At the HSE06 level, Ag₂InAlS₂Se₂ (C2, #5) shows a mean interatomic distance between silver and its 2 nearest neighbouring atoms of 2.586 Å.